r2SCAN gives Hf4W2C3P3 (No. 15) a mean Bader basin volume V_Bader of Hf of 11.7 Å³, a mean Bader basin volume V_Bader of W of 13.6 Å³, a mean Bader basin volume V_Bader of C of 12.4 Å³ and a mean Bader basin volume V_Bader of P of 19.3 Å³. r2SCAN+rVV10 predicts that Ba2BrCl3 (No. 115) has a mean Bader basin volume V_Bader of Ba of 26.8 Å³, a mean Bader basin volume V_Bader of Br of 38.2 Å³ and a mean Bader basin volume V_Bader of Cl of 33.7 Å³.